Calculated properties

a shorted capacitor of polar (Pca21) Hf0.5Zr0.5O2 (001) between Mo(110) electrodes, 8 cation planes thick, ordered alloy, bcc Mo strained to fit the film, abrupt single-domain model, polarization counted from cubic fluorite, with Ru in place of the metal of the electrode's first plane at its top interface, polarized toward the top interface | r2SCAN+rVV10 (remark: not checked against measurements) | mean out-of-plane polar cation-anion offset in the bulk: 0.29 Å
short-circuited TiN(001)/PbZr<sub>0.5</sub>Ti<sub>0.5</sub>O<sub>3</sub>(001)/TiN(001) heterostructure with PbZr<sub>0.5</sub>Ti<sub>0.5</sub>O<sub>3</sub> in the tetragonal P4mm phase, 16 cation planes thick, ending in (Zr,Ti)O2 below and PbO above, ordered alloy, rock-salt TiN strained to fit the film, abrupt single-domain model, polarized away from the top interface | r2SCAN+rVV10 (remark: not checked against measurements) | mean out-of-plane polar cation-anion offset in the bulk: 0.42 Å
short-circuited V(001)/PbZr<sub>0.5</sub>Ti<sub>0.5</sub>O<sub>3</sub>(001)/V(001) capacitor with a tetragonal P4mm film, 17 cation planes thick, ending in (Zr,Ti)O2, ordered alloy, bcc V strained to fit the film, abrupt single-domain model | r2SCAN+rVV10 (remark: not checked against measurements) | mean out-of-plane polar cation-anion offset in the bulk: 0.42 Å
(0001)-oriented wurtzite Al<sub>0.67</sub>Sc<sub>0.33</sub>N between shorted (111)-oriented platinum electrodes, film 8 cation layers thick, zigzag-chain ordering of the rarer cation, fcc Pt coherently strained to the film, abrupt monodomain model, top electrode's interface-facing metal layer fully substituted by Al, P pointing toward the bottom interface | r2SCAN+rVV10 (remark: not checked against measurements) | mean out-of-plane polar cation-anion offset in the bulk: 0.50 Å
hexagonal wurtzite Al<sub>0.86</sub>B<sub>0.14</sub>N(0001) slab between the N-terminated (111) surfaces of two TaN electrodes shorted together, thickness: 8 cation planes, alloy ordering: zigzag chains of the minority cation, electrodes: B1 TaN strained to the film, domain state: single | r2SCAN+rVV10 (remark: not checked against measurements) | mean out-of-plane polar cation-anion offset in the bulk: 0.56 Å